Within r²SCAN+rVV10//rev-vdW-DF2, Ti(CH₃CH(CH₂)CH₃)I3* + H* → TiI₃* + CH₃CH(CH₃)CH₃* on the Al-terminated Al₃Ti(110) surface (remark: the same calculation in rev-vdW-DF2 missed its lab check; may include the slab's own magnetism; the path may rise further; only an estimate, as no saddle converged) is found to have an activation energy E_a (reference: reactants adsorbed separately) of 0.84 eV. Within RPBE//rev-vdW-DF2, the step from cyclo[CCH(O)CH₂CH₂CCHCH₂CH₂]* and O* (initial state) to cyclo[CCH(O)CH₂CH₂CCHCH₂CH]* and OH* (final state) on the Ir(111) facet is found to have an activation energy E_a (reference: reactants adsorbed separately) of 1.02 eV. Within rev-vdW-DF2, the reaction NH₂* + O* → NH* + OH* on Ni-terminated δ-Ni₂Si(100) (axes b < a < c) (remark: this method missed its lab check; a lower minimum lies just before the saddle) is found to have an activation energy E_a (reference: reactants adsorbed separately) of 0.84 eV. Within rev-vdW-DF2, the reaction Rh(acac)(CO)2* + O* → Rh(acac)(CO)* + CO2* on Rh(111) (acac: acetylacetonate) (remark: this method missed its lab check; the saddle is only one stage's, and another may be higher; DFT didn't follow the whole path) is found to have an activation energy E_a (reference: reactants adsorbed separately) of 1.23 eV. Within optB88-vdW//rev-vdW-DF2, the reaction Si2H6* + Cl* → SiH3SiH2* + HCl* on Sc/Si-terminated ScSi(010) (axes c < a < b) (remark: the same calculation in rev-vdW-DF2 missed its lab check; the program warned about an electronic state; a reactant or product has no intact minimum) is found to have an activation energy E_a (reference: reactants adsorbed separately) of 2.85 eV. the reaction Ti(N(CH3)2)2Cl2* + SiI3* → Ti(N(CH3)2)2Cl* + SiClI3* on Si-terminated C54-TiSi2(111) was studied in rev-vdW-DF2 (remark: this method missed its lab check; a lower path, on which other bonds change too, may exist; further bonds break past the saddle), where its activation energy E_a (reference: reactants adsorbed separately) equals 1.71 eV. Within r²SCAN+rVV10//rev-vdW-DF2, the reaction Al(CH₃)₃Cl* + RuCl(CO)₃* → Ru(CH₃)Cl(CO)₃* + Al(CH₃)₂Cl* on the Al-terminated RuAl(100) surface (remark: the same calculation in rev-vdW-DF2 missed its lab check; an adsorbate has partly split) is found to have an activation energy E_a (reference: reactants adsorbed separately) of 1.30 eV. Within optB88-vdW//rev-vdW-DF2, the reaction HCOOH* + F* → HCOO* + HF* on Mo(110) precovered with 10.7 F per nm² (cell cross-section 1.12 nm^2) (remark: the same calculation in rev-vdW-DF2 missed its lab check on clean surfaces' barriers; the layer rearranges into a higher form than its reference, and a lower one may exist; the layer has a lower arrangement that the search missed) is found to have an activation energy E_a (reference: reactants adsorbed separately) of 0.55 eV. Within rev-vdW-DF2, NH₂* + O* → NH* + OH* on the Si-terminated (101̄1) surface of hexagonal MoSi₂ (remark: this method missed its lab check) is found to have an activation energy E_a (reference: reactants adsorbed separately) of 1.11 eV. Within optB88-vdW//rev-vdW-DF2, the reaction TiCpCl3* + SiH3* → TiCpCl2* + SiH3Cl* on Si-terminated TiSi(210) (axes b < c < a) (remark: the same calculation in rev-vdW-DF2 missed its lab check) is found to have an activation energy E_a (reference: reactants adsorbed separately) of 0.26 eV. the reaction Hf(N(CH3)2)(NH)* + H* → Hf(NH)* + HN(CH3)2* on Hf/N-terminated HfN(100) was studied in optB88-vdW//rev-vdW-DF2 (remark: the same calculation in rev-vdW-DF2 missed its lab check; the program warned about an electronic state; the saddle is only one stage's, and another may be higher; DFT didn't follow the whole path), where its activation energy E_a (reference: reactants adsorbed separately) equals 2.42 eV. the surface reaction Zn(C₂H₅)(ads) + H(ads) → Zn(ads) + C₂H₆(ads) on Ru(0001) was studied in optB88-vdW//rev-vdW-DF2 (remark: the same calculation in rev-vdW-DF2 missed its lab check), where its activation energy E_a (reference: reactants adsorbed separately) equals 1.35 eV. the reaction Co(CH3CH(CH2)CH3)(tmeda)Cl* + H* → Co(tmeda)Cl* + CH3CH(CH3)CH3* on Al/Co-terminated CoAl(110) (tmeda: tetramethylethylenediamine) was studied in optB88-vdW//rev-vdW-DF2 (remark: the same calculation in rev-vdW-DF2 missed its lab check; a bond is so stretched that an adsorbate may be little more than its pieces; the barrier may be far too high, as the path may not begin at the reactant's lowest pose; the path may not begin at the reactant's pose; further bonds break past the saddle), where its activation energy E_a (reference: reactants adsorbed separately) equals 1.03 eV. the reaction Ir(acac)* + H* → Ir* + Hacac* on Al/Ir-terminated IrAl(110) (Hacac: acetylacetone (enol), acac: acetylacetonate) was studied in optB88-vdW//rev-vdW-DF2 (remark: the same calculation in rev-vdW-DF2 missed its lab check), where its activation energy E_a (reference: reactants adsorbed separately) equals 1.63 eV. Within RPBE//rev-vdW-DF2, the reaction Ta(CH₃O)₅* + H* → Ta(CH₃O)₄* + CH₃OH* on Si-terminated TaSi₂(101̄2) (remark: the saddle is only one stage's, and another may be higher; DFT didn't follow the whole path) is found to have an activation energy E_a (reference: reactants adsorbed separately) of 1.43 eV. the reaction SiH4* + Br* → SiH3* + HBr* on Si-terminated NbSi2(10-12) was studied in RPBE//rev-vdW-DF2 (remark: the surface itself rearranges; a lower path, on which other bonds change too, may exist; only an estimate, as no saddle converged), where its activation energy E_a (reference: reactants adsorbed separately) equals 1.72 eV. the reaction NH3* + O* → NH2* + OH* on Si-terminated MnP-type RhSi(011) (axes b < a < c) was studied in RPBE//rev-vdW-DF2 (remark: a lower minimum lies just before the saddle; the top lies below the separated reactants or products), where its activation energy E_a (reference: reactants adsorbed separately) equals -0.63 eV. the surface reaction Sc(CH₃CH(CH₂)CH₃)Cl₂(ads) + H(ads) → ScCl₂(ads) + CH₃CH(CH₃)CH₃(ads) on Al/Sc-terminated Al₃Sc(111) was studied in RPBE//rev-vdW-DF2 (remark: the saddle is only one stage's, and another may be higher; DFT didn't follow the whole path), where its activation energy E_a (reference: reactants adsorbed separately) equals 0.75 eV. Within rev-vdW-DF2, the reaction CH3N(CH2)CH2O* + O* → CH3N(CH2)CHO* + OH* on Cu(111) (remark: this method missed its lab check) is found to have an activation energy E_a (reference: reactants adsorbed separately) of 0.48 eV. the reaction WCl6* + Zn* → WCl5* + ZnCl* on W(110) was studied in optB88-vdW//rev-vdW-DF2 (remark: the same calculation in rev-vdW-DF2 missed its lab check; only an estimate, as no saddle converged; the top lies below the separated reactants or products), where its activation energy E_a (reference: reactants adsorbed separately) equals -0.04 eV. the reaction Hf(N(CH3)2)* + H* → Hf* + HN(CH3)2* on Si-terminated HfSi(210) (axes b < c < a) was studied in rev-vdW-DF2 (remark: this method missed its lab check; a lower minimum lies just before the saddle; only an estimate, as no saddle converged), where its activation energy E_a (reference: reactants adsorbed separately) equals 1.30 eV. the reaction Al(C2H5)2* + CuCl* → Al(C2H5)2Cl* + Cu* on Al-terminated θ-CuAl2(001) was studied in rev-vdW-DF2 (remark: this method missed its lab check), where its activation energy E_a (reference: reactants adsorbed separately) equals 0.43 eV. the reaction Ti(CH3CH(CH3)O)(NH)* + H* → Ti(NH)* + CH3CH(CH3)OH* on N/Ti-terminated TiN(100) was studied in r²SCAN+rVV10//rev-vdW-DF2 (remark: the same calculation in rev-vdW-DF2 missed its lab check; the saddle is only one stage's, and another may be higher; DFT didn't follow the whole path), where its activation energy E_a (reference: reactants adsorbed separately) equals 2.39 eV. the surface step CH₃CH(CH₃)NC* + O* → CH₃CH(CH₂)NC* + OH* on the (111) face of nickel was studied in rev-vdW-DF2 (remark: this method missed its lab check), where its activation energy E_a (reference: reactants adsorbed separately) equals 1.58 eV. Within rev-vdW-DF2, the surface step C₂H₂* + O* → CHC* + OH* on the (111) face of platinum (remark: this method missed its lab check) is found to have an activation energy E_a (reference: reactants adsorbed separately) of 1.45 eV. the surface step TaBr* + H* → Ta* + HBr* over Al-terminated Al₃Ta(110) was studied in optB88-vdW//rev-vdW-DF2 (remark: the same calculation in rev-vdW-DF2 missed its lab check; a lower minimum lies just before the saddle; the top lies below the separated reactants or products), where its activation energy E_a (reference: reactants adsorbed separately) equals 2.08 eV. Within optB88-vdW//rev-vdW-DF2, the reaction N2H4* + CH3O* → CH3OH* + NH2NH* on N-terminated ε-TaN(10-11) (remark: the same calculation in rev-vdW-DF2 missed its lab check) is found to have an activation energy E_a (reference: reactants adsorbed separately) of 1.12 eV.